First-principles data

PbHfS3Te in P3m1; r²SCAN; density of states within about 0.2 eV of the Fermi level: 0.375 states/eV per atom
Cu3ZrS4 in I-42m; vdW-DF3-opt2; density of states within about 0.2 eV of the Fermi level: 1.084 states/eV per atom
In2YS3 in P-3m1, lattice fixed to that of YSc2S3; PBEsol+SOC; density of states within about 0.2 eV of the Fermi level: 0.521 states/eV per atom
La2Rh6BC in Fm-3m, on the lattice of Sm2Rh6BC; HSE06; density of states within about 0.2 eV of the Fermi level: 0.278 states/eV per atom
FeB-type TiSi in Pnma, +1% biaxial strain in the (001) plane; GGA-PBEsol; density of states within about 0.2 eV of the Fermi level: 0.298 states/eV per atom; energy relative to the unstrained cell: 2.948 meV/atom; mean in-plane stress, positive in tension: 3.230 GPa
Nb2TiMo in F-43m; MS-PBEl; density of states within about 0.2 eV of the Fermi level: 1.497 states/eV per atom; mean Fermi velocity: 4.451 10⁵ m/s
CuLaSr2 in P4mm; r²SCAN; density of states within about 0.2 eV of the Fermi level: 1.151 states/eV per atom; Drude plasma energy (mean over directions): 2.574 eV; Drude plasma energy (in the basal plane): 2.446 eV; Drude plasma energy (along c): 2.812 eV; resistivity times mean free path, ρλ (mean over directions): 20.40 10⁻¹⁶ Ω m²; resistivity times mean free path, ρλ (in the basal plane): 21.16 10⁻¹⁶ Ω m²
C11b MoGe2, [001]–[100] shear strain: +1.5%; GGA-PBEsol; density of states within about 0.2 eV of the Fermi level: 0.235 states/eV per atom; mean Fermi velocity: 3.984 10⁵ m/s; energy relative to the unstrained cell: 1.585 meV/atom; shear stress: 2.308 GPa
Sn2Si3 in Imm2; r²SCAN+SOC; density of states within about 0.2 eV of the Fermi level: 0.045 states/eV per atom
WRu5Si4 in P4/mmm; HSE06 (remark: doubtful); density of states within about 0.2 eV of the Fermi level: 0.212 states/eV per atom
CrV7 in I4/mmm; WC; density of states within about 0.2 eV of the Fermi level: 1.609 states/eV per atom
Sc2SnTe4 in Cmmm; LDA+SOC; density of states within about 0.2 eV of the Fermi level: 0.417 states/eV per atom
HfGe2 in P6222, lattice fixed to that of TaGe2; r²SCAN; density of states within about 0.2 eV of the Fermi level: 0.324 states/eV per atom
Si5C in P3m1; WC; density of states within about 0.2 eV of the Fermi level: 0.135 states/eV per atom
CGe2Si5 in P3m1, +0.75% shear strain between [11-20] and [1-100]; WC; density of states within about 0.2 eV of the Fermi level: 0.088 states/eV per atom
Ni2LaMgSb2 in P-3m1, lattice fixed to that of MgLaNi2As2; TM; density of states within about 0.2 eV of the Fermi level: 0.445 states/eV per atom